Computed values

With HSE06, we obtain for a silicon–zirconium defect pair (SiHf–ZrHf) in monoclinic hafnium(IV) oxide (charge +1, spin 1/2, about C1 symmetry, nucleus: Hf with 7 O at 2.02 to 2.39 Å, 2.07 Å from the atom with the most spin) (remark: the isotropic part lacks core polarization) a hafnium-177 hyperfine interaction tensor eigenvalue closest to zero of -21.5 MHz, a ¹⁷⁷Hf principal hyperfine coupling constant (middle by magnitude) of -22.3 MHz and a principal component of A(¹⁷⁷Hf) with the largest absolute value of -24.9 MHz.